Simulation summary

formula & space group & system & functional & remark & result \\
\hline
MoTiN$_{2}$ & #187 & +0.8% isotropic strain within the (0001) plane & DFT-PBEsol & - & volume 10 Å³ per atom \\
TiHf$_{4}$C$_{2}$N$_{3}$ & #160 & +1.5% uniaxial strain parallel to [0001] & PET-MAD-S 1.6 (machine-learned potential) & - & strain energy 2.740 meV per atom; uniaxial tensile stress (negative in compression) 5.124 GPa \\
GeIn2S2Te2 & I-4m2 & - & DFT-PBE & - & density of states within about 0.2 eV of the Fermi energy 0.282 states/eV per atom \\
ZrWC2 & P-6m2 & - & SevenNet-0 (machine-learned potential) & - & bulk modulus K 259 GPa \\
4H-GaSe & - & +4.5% biaxial (0001) strain at constant perpendicular cell length & PBE+D3(BJ) & - & nearest-neighbor distance averaged over all atoms 2.502 Å; smallest first-neighbour distance of gallium 2.469 Å; distance from Ga to its farthest first-shell neighbor 2.535 Å \\
rock-salt LaS & #225 & - & DFT-PBEsol & doubtful & direction-averaged Drude plasma frequency 5.981 eV; directionally averaged resistivity–mean free path product 10.92 10⁻¹⁶ Ω m² \\
ordered Mg$_{0.5}$Zn$_{0.5}$F$_{2}$ & #65 & +4.5% shear, axes [010] and [001] & DFT-PBE & - & ε$_{s}$ 7 \\
TiZr$_{2}$HfO$_{8}$ & #115 & - & DFT-PBEsol & - & formation energy from the elements -3.4 eV/atom \\
WNbS$_{2}$Te$_{2}$ & - & 2D form, in-plane ε$_{xx}$ = ε$_{yy}$ = -1% & MS2 & doubtful & electron work function 4.9 eV \\
AlCuRuW & #47 & - & DFT-r2SCAN & - & density of states within about 0.2 eV of the Fermi energy 0.414 states/eV per atom; mean magnitude of the group velocity on the Fermi surface 5.507 10⁵ m/s \\
CuCa$_{2}$O$_{3}$ & #71 & +1.2% shear, axes [001] and [100] & DFT-r2SCAN & - & nearest-neighbor distance averaged over all atoms 2.053 Å; smallest first-neighbour distance of oxygen 1.896 Å; distance from O to its farthest first-shell neighbor 1.943 Å \\
ScMg2Se3F & P-6m2 & +3% biaxial strain in the (0001) plane, other dimensions held & DFT-HSE06 & - & computed E$_{gap}$ 2.6 eV \\
CdSnO3 & Cm & - & DFT-PBE & - & formation energy from the elements -1.4 eV/atom \\
AlGa$_{7}$N$_{2}$As$_{6}$ & #160 & - & MACE-MPA-0 (machine-learned potential) & without LO-TO splitting & top zone-centre optical mode 550 cm⁻¹ \\
Ti$_{2}$ZrPb$_{3}$O$_{9}$ & #65 & at a pressure of 3 GPa & DFT-r2SCAN & - & volume 13 Å³ per atom \\
Zn$_{2}$Na$_{2}$O$_{3}$ & #96 & +1% isotropic strain within the (100) plane & DFT-PBEsol & - & conduction-band effective mass 0.24 m_e \\
SbBN$_{2}$ & #187 & - & TPSS & - & density of states within about 0.2 eV of the Fermi energy 0.455 states/eV per atom; mean magnitude of the group velocity on the Fermi surface 4.662 10⁵ m/s \\
HfSi$_{2}$O$_{6}$ & #21 & +5.4% shear, axes [100] and [010] & DFT (LDA) & - & strain energy 3.847 meV per atom; τ$_{shear}$ 1.383 GPa \\
HFeSe2 & Pnnm & +4.5% biaxial strain in the (100) plane & DFT (LDA) & - & density of states within about 0.2 eV of the Fermi energy 0.544 states/eV per atom; spin polarisation near the Fermi level 14.13 %; largest single-site spin moment (m$_{max}$) 0.760 μ_B; strain energy 28.86 meV per atom; ⟨σ$_{∥}$⟩ (tension positive) 7.425 GPa \\
Pd$_{4}$SnTe$_{5}$Se$_{5}$ & #156 & [1$\bar{1}$00] axis strained by -2.25%, remaining dimensions unchanged & r2SCAN+rVV10 & - & density of states within about 0.4 eV of the Fermi energy 0.448 states/eV per atom; strain energy 4.268 meV per atom; uniaxial tensile stress (negative in compression) -2.682 GPa \\
BiCdO$_{2}$Cl & #11 & -1% uniaxial strain parallel to [001] & PBE+D3(BJ) & - & strain energy 0.422 meV per atom; uniaxial tensile stress (negative in compression) -0.656 GPa \\
ordered GeS$_{0.125}$Se$_{0.875}$ & #6 & +1.5% isotropic strain within the (001) plane & rev-vdW-DF2 & - & conduction-band effective mass 0.26 m_e \\
NbTaCN & #8 & -2.4% uniaxial strain parallel to [010] & DFT-PBEsol & - & a-axis lattice constant 15.75 Å; b lattice parameter 2.946 Å; unit-cell edge length c 5.458 Å; ρ 11.80 g/cm³; nearest-neighbor distance averaged over all atoms 2.185 Å; smallest first-neighbour distance of carbon 2.171 Å \\
ZnCd$_{2}$Te$_{3}$ & #156 & -3.6% biaxial (0001) strain at constant perpendicular cell length & PET-OMat-S (machine-learned potential) & - & strain energy 25.42 meV per atom; ⟨σ$_{∥}$⟩ (tension positive) -3.583 GPa \\